Simulation summary

r2SCAN+rVV10 gives Zn/Ti co-substituted wurtzite AlN with cation-site fractions of 8.33% Zn and 8.33% Ti ((0001) film, -1% epitaxial strain, one Al40Zn4Ti4N48 SQS supercell) (remark: this method missed its lab check) an ion-clamped dielectric constant perpendicular to c of 4.68 and an extraordinary component of the high-frequency dielectric tensor, E ∥ c of 5.09. optB88-vdW//r2SCAN+rVV10 gives the reaction Ru(tmm)(CO)3 → C7H5O3Ru* + H* (by C-H scission, and then H2O leaves to the gas; Ru(tmm)(CO)3 = tricarbonyl(trimethylenemethane)ruthenium) at a full inhibitor layer of acetylacetone (enol) (bound by Hacac + OH* → C5H7O2* + H2O; 2.8 per nm²), less one molecule per cell, on wurtzite CoO(0001) with 5.7 bridging OH per nm² (a model of cobalt's native oxide) (1.40 nm² cell) (remark: not checked against measurements; an unconfirmed saddle; other bonds change too; this method nearly closes the oxide's gap) an E_TS relative to the separated reactants of -0.05 eV, an activation energy from the adsorbed state of 0.74 eV and an E_TS(inhibited) − E_TS(uninhibited), each at its best site of -0.25 eV. r2SCAN with spin–orbit coupling + Boltzmann transport with a constant mean free path predicts that La2Ni5C3 [P4/mbm, tetragonal] (r2SCAN-relaxed structure) (remark: not checked against measurements) has an orbital magnetoresistance with the field perpendicular to the current (three-axis average, field × mean free path = 100 T nm) of 3.9 %, an orbital magnetoresistance with the field perpendicular to the current (three-axis average, field × mean free path = 1000 T nm) of 110 %, a longitudinal orbital magnetoresistance Δρ/ρ at Bℓ = 100 T nm, averaged over three axes of 1.3 % and a longitudinal orbital magnetoresistance Δρ/ρ at Bℓ = 1000 T nm, averaged over three axes of 15 %. HSE06 on r2SCAN+rVV10 geometries predicts that a freestanding (001)-oriented film of θ-phase Al2O3 (C2/m, 6 cation layers thick) (indexing cell: 11.8 × 2.9 × 5.6 Å, in-plane lattice: relaxed, reference area: as cut, surfaces: bare) (remark: not checked against measurements; the film left that phase as it relaxed, and what it became depends on the search) has a surface excess energy per unit area relative to the parent crystal, averaged over both sides of 1.852 J/m², an energy relative to the bulk α (corundum, R-3c) phase of 374.0 meV per cation and a magnitude of the vacuum potential step across the slab of 0.01 eV. PW6B95-D3(BJ)//ωB97X-D3(BJ) gives the reactant complex of the gas-phase reaction MoO2Br2 + B(OH)(OSiH3)2 → MoO2(OB(OSiH3)2)Br + HBr (singlet; second reactant: a molecular model of boron's hydroxyl; surface modeled: silica) (remark: not checked against measurements) a H(298 K) − ΣH(free reactants, 298 K) of -29.7 kJ mol⁻¹. rev-vdW-DF2 gives the reaction CH3CH* + O* → CH3C* + OH* on Ir(111) (remark: not checked against measurements) a reaction energy with each species adsorbed separately of -0.72 eV. r2SCAN + T-matrix and Boltzmann transport gives In-site Sb in InP (indium phosphide) (q = +1, S = 1/2, no scattering by free electrons or holes) (remark: this method missed its lab check on dopants that give free carriers; the defect's scattering is probably a little low; leaves out scattering by the defect's spin or reorientation) a n_defect for a 10% reduction in κ_L at 300 K of 6.5e+17 cm^-3 and a n_defect for a 50% reduction in κ_L at 300 K of 2.2e+19 cm^-3. r2SCAN+rVV10 gives the reaction O-H* + Hf(MeCp)2Me(OMe) → O-Hf(MeCp)2(OMe)* + CH4 (first ligand exchange) on α-cristobalite SiO2(101) with 4.9 single silanols per nm² (1.63 nm² cell) a R(H-C) in the transition-state geometry, new bond of 1.35 Å, a R(Hf-O) in the transition-state geometry, new bond of 3.38 Å, a transition-state interatomic distance of the O–H bond broken in the reaction of 1.29 Å, a transition-state interatomic distance of the Hf–C bond broken in the reaction of 2.39 Å and a lower bound on the imaginary frequency of the transition state of 1058 cm^-1. binary-encounter-Bethe (BEB) theory on Hartree-Fock orbitals with an ωB97M-V threshold gives gaseous Si2Me6 (name: hexamethyldisilane) (remark: not checked against measurements) a total electron ionization cross section at 70 eV of 24.2 Å², a total electron ionization cross section at 100 eV of 23.2 Å², a total electron ionization cross section at 200 eV of 17.9 Å², a total electron ionization cross section at 500 eV of 10.3 Å² and a total electron ionization cross section at 1000 eV of 6.18 Å². B2GP-PLYP-D3(BJ)//ωB97X-D3(BJ) predicts that the gas-phase dissociation GeMe3(NHtBu) → GeMe3 + NHtBu (remark: not checked against measurements) has a D_0 of 3.56 eV. HSE06 on r2SCAN geometries gives an In atom (bonded to 5 O; 4.00 Å from the defect) at an O vacancy holding two H (charge 0; as two H on metals; the missing O was bonded to 1 In and 2 Ga; nearest metals Ga at 2.0 Å, Ga at 2.0 Å, In at 2.4 Å, Zn at 2.9 Å and Zn at 3.0 Å) in non-crystalline InGaZnO4 (remark: such values missed their lab check, which had only other elements; a learned potential made the glass; the sign means little, as η is near 1) a QCC C_Q for In-115 of -194 MHz. r²SCAN gives Si on Hf's site in monoclinic HfO2 [P21/c] (net spin 1 μB at charge -1 and 0 μB at charge -2) (remark: the host also self-traps holes; such values missed their lab check) an emission FWHM at 0 K for hole capture in charge state -2 of 0.59 eV.